Computed values

## tetragonal intermetallic Mn4CoAl5 [P4/mmm, #123], (100)-oriented surface, Mn4Co-terminated, with 5 Al beneath
r2SCAN meta-GGA results
work function: 3.92 eV